| formula | space group | system | functional | result |
|---|---|---|---|---|
| monoclinic In2PtCa8 | C2/m, #12 | - | r2SCAN | computed band-gap energy 0.00 eV |
| tetragonal RhZr4Ge | I422, #97 | (100) facet, 9.8-Å-thick slab | r2SCAN | density of states N(E) averaged over approximately E_F ± 0.2 eV 1.082 states/eV per atom |
| tetragonal Zn4CuHf5 | P4/mmm, #123 | - | r²SCAN+SOC | density of states N(E) averaged over approximately E_F ± 0.2 eV 0.672 states/eV per atom |
| monoclinic PtIrLa3 | C2/m, #12 | (001) facet, 9.4-Å-thick slab | HSE06 | density of states N(E) averaged over approximately E_F ± 0.2 eV 0.596 states/eV per atom |